## additional C atom in a-Ti42C17N41, in one cell, at the most stable site, with nearby atoms C 1.41, C 1.45, Ti 2.05, Ti 2.57 Å away
DFT-r2SCAN results
remark: a most stable site has a host atom moved to another place, and a lower one may have been missed; a learned potential made the glass
vibrational frequency of C in the fixed host (lowest of three modes): 348 cm⁻¹
vibrational frequency of C in the fixed host (middle of three modes): 670 cm⁻¹
vibrational frequency of C in the fixed host (highest of three modes): 1038 cm⁻¹

## transition state for C penetration into the Mo(100) surface, C at 1.3 at./nm², between its strongest binding sites 0 to 2.15 Å and 2.15 to 4.3 Å under the surface
rev-vdW-DF2 results
vibrational frequency of C in the fixed host (lower of two modes across the path): 626 cm⁻¹
vibrational frequency of C in the fixed host (higher of two modes across the path): 666 cm⁻¹